Formula & Space group & System & Method & Remark & Result \\
\hline
gas-phase dissociative electron attachment e⁻ + GaMe3(NCMe) → GaMe3⁻ + MeCN & - & NCMe: acetonitrile & ωB97M-V//ωB97X-D3(BJ) & not checked against measurements & thermochemical threshold energy at 0 K 0.63 eV \\
Nb & Im-3m & interstitial H, most stable site, H next to 4 Nb & DFT-r2SCAN & - & vibrational energy ħω of H in the fixed host (lowest of three modes) 126 meV; vibrational energy ħω of H in the fixed host (middle of three modes) 171 meV; vibrational energy ħω of H in the fixed host (highest of three modes) 171 meV \\
Cu4 cluster adsorbed on Si(111) with 1 ML H (H to top Si atom ratio of 1:1) & - & lowest form found, unreacted with the surface & HSE06+D3(BJ)//r2SCAN+rVV10 & the same calculation in r2SCAN+rVV10 missed its lab check; rests on an intact structure that is metastable against reacting with the surface & binding energy per atom against free atoms (positive if bound) 2.09 eV; energy to split into adsorbed clusters of 2 and 2 atoms 1.71 eV \\
amorphous HfO$_2$ with 6.7 OH per 100 Å² of surface & - & reaction O-H* + BuCHCH2 → O-(BuCHCH2·H)* (BuCHCH2 = 1-hexene), 1.19 nm² cell & optB88-vdW//r2SCAN+rVV10 & not checked against measurements; includes a surface proton's move; one patch of a glass that a learned potential made & reaction energy (from the separated reactants to the adsorbed products, with the surface annealed) -0.69 eV \\
amorphous In-Ga-Zn oxide (In:Ga:Zn = 4:1:1) & - & O atom (neighbours In at 2.06 Å (which has 5 O), In at 2.12 Å (5 O), In at 2.14 Å (5 O); 2.24 Å from the defect) at an O vacancy (charge +2; the missing O was bonded to 4 In; nearest metals In at 2.3 Å, In at 2.3 Å, In at 2.5 Å, In at 2.6 Å and Ga at 3.7 Å) & DFT-r2SCAN & such values missed their lab check; a learned potential made the glass & quadrupole coupling C_Q of ¹⁷O 5.65 MHz; field-gradient asymmetry η 0.03 \\
Si$_4$O$_5$N$_2$ layer on the (001) surface of silicon & - & O atom (bonded to 2 Si at 1.62 to 1.63 Å with an angle of 125°; 5.4 Å into the amorphous Si4O5N2 from the interface) in a stack & r2SCAN ΔSCF on HSE06 geometries & atoms' shifts narrowly missed their lab check; one small model of the interface & core-level O 1s binding-energy shift (relative to the mean line inside the amorphous Si4O5N2) -0.09 eV \\
a Si dangling bond (backed by one Ge, one O and one Si) near the interface of HfO2/SiO2 on Si0.75Ge0.25(001) strained to Si & - & 0.6 Å into the Si0.75Ge0.25 from interface 1, the upper (001) face of Si0.75Ge0.25 against SiO2, total charge 0, reaction: Si• + NH3 → Si-NH2 + H & DFT-r2SCAN & one path at one site in one model; the bonds that change differ from those named; the released atom ends up bonded, not free; not checked against measurements & energy of the transition state relative to the neutral dangling bond alone and NH3 in the gas 0.30 eV \\
N on O's site in amorphous In-Ga-Zn oxide (In:Ga:Zn = 1:4:1) & - & mean over 6 sites with 3 Ga around the replaced O & DFT-HSE06 & a learned potential made the glass; not checked against measurements, and a related check on crystals missed; a single hole may be bound too weakly & transition level below conduction band (+1/0) 0.92 eV; transition level below conduction band (0/-1) 1.25 eV; transition level above valence band (+1/0) 2.03 eV; transition level above valence band (0/-1) 1.70 eV \\
antiperovskite La$_3$AlN & - & r2SCAN structure & DFT-PBEsol & without dispersion, so weakly bound layers or chains may lie too far apart & product ρλ of resistivity and mean free path (constant mean free path) 19.4 ×10⁻¹⁶ Ω m² \\
exchange reaction SiF$_4$(g) + SiH$_2$Cl$_2$(g) → SiClF$_3$(g) + SiH$_2$ClF(g) & - & - & ωB97X-D3(BJ) & - & Si-Cl distance (new bond in the first product) 2.00 Å; Si-Cl Mayer bond order (new bond in the first product) 1.28; Hirshfeld charge on the Si in the first product 0.59 e; Si-F distance (new bond in the second product) 1.59 Å; Si-F Mayer bond order (new bond in the second product) 1.11; Hirshfeld charge on the Si in the second product 0.44 e \\
reaction CF3C(O)2CHC(CF3)O* → hfac* + O* on Ir(211) & - & hfac: hexafluoroacetylacetonate & RPBE//rev-vdW-DF2 & - & activation barrier from the adsorbed reactant 1.06 eV \\
(100) HfF$_4$ surface & - & reaction HfH2* + F* + SiH4(g) → HfH3* + SiH3F(g) at a top Hf atom (originally bonded to 6 F), 1.52 nm² cell & rev-vdW-DF2//r2SCAN+rVV10 & not checked against measurements & reaction energy of the ligand's uptake 0.97 eV \\